DFT results

Co3Fe4(PO4)6 (space group P-1)
functional: r2SCAN+U
stiffness coefficient c11: 270 GPa
stiffness coefficient c12: 85.7 GPa
stiffness coefficient c13: 72.3 GPa
stiffness coefficient c22: 202 GPa
stiffness coefficient c23: 87.9 GPa
stiffness coefficient c33: 176 GPa

KCaDyCl6 (space group P-31c)
functional: r2SCAN+rVV10
remark: 4f levels left out
calculated energy gap: 5.89 eV